Formula & Symmetry & experiment & Functional & Remark & Magnetic moment [Bohr magnetons per atom] \\
\hline
Ag$_2$CuTaS$_4$ & P-42m, No. 111 & - & HSE & - & 0.0 \\
iron monoboride (FeB) & P-6m2, No. 187 & FeB (Pnma): saturation moment per atom 0.56 μB (extrapolated to 0 K) & r²SCAN & the magnetic order is undecided & 0.0 \\
Sc4Pd3AuHg4 & P4mm & - & r²SCAN & - & 0.0 \\
LiGaSi2SeS & P-3m1 & - & r²SCAN+rVV10 & - & 0.0 \\
NaBiTeSe & F-43m & - & r²SCAN+rVV10 & - & 0.0 \\
GeSbSe & Pnna, No. 52 & - & HSE06+D3 & - & 0.0 \\
NbRu$_3$C & Pm-3m, No. 221 & - & r²SCAN & - & 0.0 \\
HfTiNb$_2$O$_6$N$_2$ & P-1, No. 2 & - & r²SCAN & - & 0.0 \\
WMoTe$_2$S$_2$ & Pmn2$_1$, No. 31 & - & r²SCAN+rVV10 & - & 0.0 \\
Li$_2$HfAs$_2$ & P-3m1, No. 164 & - & r²SCAN+rVV10 & - & 0.0 \\
Cs$_3$SrBiZrTe$_3$ & P2$_1$, No. 4 & - & r²SCAN & - & 0.0 \\
GaGeAs & Pmn2$_1$, No. 31 & - & r²SCAN+rVV10 & - & 0.0 \\
ZrSiTe & P4/nmm & - & r²SCAN+rVV10 & - & 0.0 \\
Sc2NiAs2 & P63/mmc & - & r²SCAN & - & 0.0 \\
PrH2 & Fm-3m & - & r²SCAN & 4f moments left out & 0.0 \\
indium monoselenide (InSe) & R3m, No. 160 & - & HSE06+D3 & - & 0.0 \\
alpha-Cs2MoO4 & Pnma & - & r²SCAN+U & - & 0.0 \\
RbPO3 & P-421c & - & r²SCAN & - & 0.0 \\
CuNi$_4$O$_5$ & P-1, No. 2 & - & r²SCAN+U+rVV10 & - & 0.0 \\
La$_6$YCd & P4mm, No. 99 & - & r²SCAN & - & 0.0 \\
orthorhombic lanthanum gallate & Pnma, No. 62 & - & HSE & - & 0.0 \\
Cu2Hg3Ga2S2Cl6 & C2/c & - & HSEsol & - & 0.0 \\
sulvanite-type Cu$_3$NbTe$_4$ & - & - & HSE & - & 0.0 \\
NaBaNb2O5N & Cm & - & r²SCAN & - & 0.0 \\
calcium tungstate (CaWO$_4$) & I4$_1$/a, No. 88 & - & HSE & - & 0.0 \\
Ti$_6$V$_4$Fe$_{19}$Si$_{11}$ & P-4, No. 81 & - & r²SCAN & the magnetic order is undecided & 0.0 \\
TiWP4 & Cm & - & r²SCAN & - & 0.0 \\
MoBe$_4$C$_3$ & P6$_3$/mmc, No. 194 & - & r²SCAN & - & 0.0 \\
ScMg$_7$N$_2$ & P-3m1, No. 164 & - & GGA-PBEsol & - & 0.0 \\
Lu$_2$HfO$_5$ & Cmc2$_1$, No. 36 & - & PBE0 & - & 0.0 \\
Zr$_2$Rh$_2$GeTe & P-4m2, No. 115 & - & GGA-PBEsol & - & 0.0 \\
In2SbTe & R-3m & - & r²SCAN & - & 0.0 \\